Q: What does r2SCAN+rVV10 give for monoclinic As2P (Cm)?
A: The hole DOS mass mdh is 0.51 m0, the effective density of states at the valence band edge at 300 K is 9e+18 per cm³ and the energy offset between the first and second valence bands is 0.70 eV.

Task: estimate the r2SCAN+rVV10 result for KAgZrSe3 (Cmcm).
Answer: m*h,a 0.20 m0, effective mass of holes in the c direction 0.66 m0 and hole effective mass along the b axis 9.1 m0

Task: estimate the r2SCAN shifted to the HSE06 gap result for tetragonal LiSrNb2O6F (I-4m2).
Answer: ordinary refractive index at 589 nm 2.00 and refractive index at 589 nm for light polarized along c 1.97

Task: estimate the DFT (r2SCAN) result for NiPt5Ga2 (Pbam).
Answer: total magnetic moment per atom 0.17 Bohr magnetons per atom